Computed values

| Formula | Space group | Case | Theory | Remark | Highest zone-center phonon [cm-1] |
|---|---|---|---|---|---|
| V2WTiO8 | Pm | - | SevenNet-l3i5 (machine-learned potential) | without LO-TO splitting | 768 |
| BeAu2 | I4/mmm | - | optB88-vdW | doubtful; without LO-TO splitting | 558 |
| MoSe2 | - | free-standing 2D crystal | GGA-PBE | without LO-TO splitting | 343 |
| orthorhombic CdPb3SeTe3 | Amm2 | - | PET-MAD-S 1.6 (machine-learned potential) | without LO-TO splitting | 135 |